First-principles data

amorphous mixed oxide of indium, gallium and zinc in the atomic proportions 2:2:1, O atom (bonded to 1 In, 1 Ga and 1 Zn at 1.89 to 2.05 Å), defect-free, melt-quenched sample 5 by LAK on r2SCAN geometries (remark: such values missed their lab check; a learned potential made the glass) → electric quadrupole coupling constant C_Q of the O-17 nucleus 4.29 MHz
a-InGaZnO4 (low density, 4.75 g/cc), O atom (bonded to 3 Ga; 3.65 Å from the defect) at interstitial H (charge +1; as a hydroxyl; nearest metals Zn at 2.6 Å, In at 2.6 Å, In at 2.7 Å, Ga at 3.3 Å and Ga at 3.6 Å) by r2SCAN (remark: such values missed their lab check; a learned potential made the glass; includes a lasting rearrangement of the glass) → electric quadrupole coupling constant C_Q of the O-17 nucleus 5.10 MHz, asymmetry parameter of the nuclear quadrupole interaction 0.19
amorphous mixed oxide of indium, gallium and zinc in the atomic proportions 3:1:1, O atom (of a hydroxyl; neighbours Ga at 2.15 Å (which has 5 O), In at 2.16 Å (5 O); H at 0.967 Å; 0.97 Å from the defect) at interstitial H (charge +1; as a hydroxyl; nearest metals Ga at 2.6 Å, In at 2.6 Å, In at 2.6 Å, In at 3.0 Å and Zn at 3.2 Å) by LAK on r2SCAN geometries (remark: such values missed their lab check; a learned potential made the glass) → electric quadrupole coupling constant C_Q of the O-17 nucleus -7.05 MHz, asymmetry parameter of the nuclear quadrupole interaction 0.42
amorphous mixed oxide of indium, gallium and zinc in the atomic proportions 4:2:3, O atom (bonded to 2 In, 1 Ga and 1 Zn at 1.88 to 2.21 Å), defect-free, melt-quenched sample 4 by HSE06 on r2SCAN geometries (remark: such values missed their lab check; a learned potential made the glass) → electric quadrupole coupling constant C_Q of the O-17 nucleus -1.68 MHz
amorphous mixed oxide of indium, gallium and zinc in the atomic proportions 1:1:4, O atom (bonded to 2 In and 2 Zn; 3.58 Å from the defect) at interstitial H (charge -1; as a hydroxyl; nearest metals Ga at 2.4 Å, Zn at 2.5 Å, Zn at 2.6 Å, Ga at 2.8 Å and Ga at 3.0 Å) by r2SCAN (remark: such values missed their lab check; a learned potential made the glass; it may ionize in a larger cell; metals trap two of the electrons, and in HSE06 such forms are almost never as stable as charge +1) → electric quadrupole coupling constant C_Q of the O-17 nucleus -2.70 MHz, asymmetry parameter of the nuclear quadrupole interaction 0.64
amorphous mixed oxide of indium, gallium and zinc in the atomic proportions 2:1:1, O atom (bonded to 3 In and 1 Zn; 3.10 Å from the defect) at an O vacancy holding two H (charge 0; as two H on metals; the missing O was bonded to 2 In and 2 Zn; nearest metals Zn at 2.0 Å, In at 2.1 Å, In at 2.2 Å, Zn at 2.5 Å and Zn at 3.4 Å) by HSE06 on r2SCAN geometries (remark: such values missed their lab check; a learned potential made the glass) → electric quadrupole coupling constant C_Q of the O-17 nucleus 1.34 MHz
amorphous mixed oxide of indium, gallium and zinc in the atomic proportions 10:1:1, O atom (bonded to 3 In and 1 Ga; 3.54 Å from the defect) at an O vacancy holding two H (charge +2; as one H on metal and a hydroxyl; the missing O was bonded to 4 In; nearest metals In at 2.1 Å, In at 2.2 Å, In at 2.3 Å, In at 2.3 Å and In at 3.4 Å) by HSE06 on r2SCAN geometries (remark: such values missed their lab check; a learned potential made the glass) → electric quadrupole coupling constant C_Q of the O-17 nucleus 2.82 MHz
amorphous mixed oxide of indium, gallium and zinc in the atomic proportions 3:1:2, O atom (bonded to 3 In; 2.48 Å from the defect) at an O vacancy (charge +2; the missing O was bonded to 3 In and 1 Zn; nearest metals In at 2.4 Å, In at 2.4 Å, In at 2.4 Å, Zn at 2.9 Å and In at 3.2 Å) by HSE06 on r2SCAN geometries (remark: such values missed their lab check; a learned potential made the glass) → electric quadrupole coupling constant C_Q of the O-17 nucleus 6.90 MHz